formula  symmetry  case  method  result
Ba1 Ge2 Pd1  Cmcm  -  r2SCAN  interband ε2 at 0.5 eV 44; interband ε2 at 0.75 eV 31; interband ε2 at 1 eV 19; interband ε2 at 1.25 eV 16; interband ε2 at 1.5 eV 13; interband ε2 at 2 eV 11
Ca1 Mo2 O8 Pa1  I-4  -  r2SCAN+U  n(Pa 6d) per atom summed over filled states 1.5; barycentre of the filled part of the Pa 6d band referenced to the valence band edge Ev -5.50 eV; n(Pa 5f) per atom summed over filled states 1.4; barycentre of the filled part of the Pa 5f band referenced to the valence band edge Ev -3.74 eV; n(Mo 4d) per atom summed over filled states 3.6; barycentre of the filled part of the Mo 4d band referenced to the valence band edge Ev -4.78 eV
FrPbBi  Imm2  -  r2SCAN+rVV10  conduction-band effective mass along a 0.095 m0; electron effective mass along the b axis 2.3 m0; electron m* (∥ c) 5.5 m0
Al2 Pd8 Sn1  C2/m  -  r2SCAN  interband ε2 at 0.5 eV 66; interband ε2 at 0.75 eV 41; interband ε2 at 1 eV 27; interband ε2 at 1.25 eV 22; interband ε2 at 1.5 eV 18; interband ε2 at 2 eV 15
C8H7N3O  P2_1/c  -  r2SCAN+rVV10 shifted to the HSE06 gap  refractive index in the long-wavelength limit 1.81; clamped-ion dielectric permittivity ε(∞) 3.29; refractive index n (λ = 589 nm) 1.87; birefringence Δn at long wavelengths 0.457; birefringence Δn at 589 nm 0.530; Abbe's number 18
K1 O6 S1 V1  P2_12_12_1  -  r2SCAN  atomic volume 13.9 A^3/atom
Ga2 K1 O6 V1  C2/c  -  r2SCAN  energy above hull (E_hull) 59 meV atom⁻¹; cohesive energy per atom 5.08 eV per atom; crystal density 3.74 g cm⁻³
As2 Ca1 La1 Pd5  P4/mmm  -  r2SCAN  electric field gradient Vzz at Ca 0.82 ×10²¹ V/m²; Ca-site field-gradient asymmetry parameter 0.00; magnitude of e²qQ/h at the Ca site 0.807 MHz; max. NQR freq. (Ca) 0.173 MHz; electric field gradient Vzz at La -4.95 ×10²¹ V/m²; La-site field-gradient asymmetry parameter 0.00
Y2ZnSb  Amm2  -  r2SCAN+rVV10  bulk resistivity times mean free path along the axis where the product is largest 38.2 ×10⁻¹⁶ Ω m²
FrCmPo2  R-3m  -  r2SCAN+rVV10  electron effective mass m* 0.56 m0
Pt1 S8 Sn3  R-3m  -  r2SCAN+rVV10  electric field gradient Vzz at Sn 4.40 ×10²¹ V/m²; Sn-site field-gradient asymmetry parameter 0.42
Nb1 O6 Sr2 Tl1  P2_1/c  -  r2SCAN with spin–orbit coupling  r2SCAN Eg w/ SOC 2.58 eV
F6 In2 Zr1  C2/m  -  HSE06  calculated direct band gap 3.73 eV; calculated energy gap including spin-orbit interaction 3.23 eV
I7 Mn3 Se1  P3m1  -  r2SCAN+U+rVV10  PDOS(EF) of manganese 3d orbitals per eV per atom of Mn 0.25; PDOS(EF) of selenium 4p orbitals per eV per atom of Se 1.02; PDOS(EF) of iodine 5p orbitals per eV per atom of I 0.72
KTi(SO4)2·H2O  P2_1/m  -  r2SCAN+U  electron effective mass along the b axis 1.4 m0
Nb1 Ta2 Ti1  P4/mmm  -  r2SCAN  density of states at the Fermi level with spin-orbit coupling 1.40 per eV per atom; cohesion energy calculated with SO coupling 6.46 eV per atom
As3 Cs1 Mn4  P4/mmm  -  r2SCAN  electron density-of-states effective mass 2.0 m0; effective density of states in the conduction band at 300 K 7.3e+19 cm^-3; splitting between the lowest CB and the next like-spin CB 0.03 eV; effective mass of holes 0.97 m0; mdh* 2.8 m0; valence band effective density of states Nv at 300 K 1.2e+20 cm^-3
Cd1 Cl6 K1 Ru1  P312  -  r2SCAN+rVV10  Curie–Weiss temperature -10 K
Ag1 Br6 Cu2 Tl2  C2/m  -  r2SCAN+rVV10  minimum Cu–Br interatomic distance 2.32 Å; minimum Ag–Br interatomic distance 2.66 Å; minimum Tl–Br interatomic distance 3.29 Å
FeB-type YbAg  -  -  r2SCAN  real permittivity ε′ at 633 nm -11; imaginary part of the dielectric function at 633 nm 11
Nd1 O12 P4 Tl1  P2_1/c  -  r2SCAN  electric field gradient Vzz at Tl 7.21 ×10²¹ V/m²; Tl-site field-gradient asymmetry parameter 0.90
Mn7GaN2  P4/mmm  -  r2SCAN  magnitude of e²qQ/h at the N site 0.253 MHz; max. NQR freq. (N) 0.190 MHz
Au1 S6 Ti3  R-3  -  r2SCAN  n(Au 5d) per atom summed over filled states 9.5; mean energy of the filled gold 5d states measured from the Fermi level -4.31 eV; n(Ti 3d) per atom summed over filled states 2.7; mean energy of the filled titanium 3d states measured from the Fermi level -3.57 eV; n(S 3p) per atom summed over filled states 4.6; mean energy of the filled sulfur 3p states measured from the Fermi level -3.91 eV
Ba1 Np1 S3  Pnma  237Np Mössbauer spectrum  r2SCAN+rVV10  isomer shift (IS) at the Np site relative to NpAl2 -5 mm/s
Na2CdPdCl6  P1  -  HSE06  calculated VBM–CBM gap 2.67 eV
Ni4 Ti3  R-3  -  r2SCAN  stiffness coefficient c15 14.9 GPa
LiGd2IrO6  P21/c  -  r2SCAN  minimum Ir–O interatomic distance 1.93 Å; minimum Li–O interatomic distance 2.03 Å; minimum Gd–O interatomic distance 2.27 Å
Tl2Ag2SnTe4  Fmm2  -  r2SCAN+rVV10  energy above hull (E_hull) 5 meV atom⁻¹; cohesive energy per atom 2.96 eV per atom; crystal density 7.54 g cm⁻³; ΔHf (incl. SOC) -0.205 eV per atom
As1 Pt3 Te4 Y8  R-3m  -  r2SCAN+rVV10  DOS at EF 0.74 per eV per atom
Nb14 Pt1 Ru1  Cmmm  -  r2SCAN  density of states at the Fermi level with spin-orbit coupling 0.85 per eV per atom; cohesion energy calculated with SO coupling 6.43 eV per atom
Ag1 Br4 K2 Tl1  Cmcm  -  r2SCAN+rVV10  energy above hull (E_hull) 45 meV atom⁻¹; cohesive energy per atom 2.96 eV per atom; crystal density 4.43 g cm⁻³; ΔHf (incl. SOC) -1.272 eV per atom
B2 TiPt  Pm-3m  -  r2SCAN  density of states at the Fermi level with spin-orbit coupling 1.22 per eV per atom; cohesion energy calculated with SO coupling 5.72 eV per atom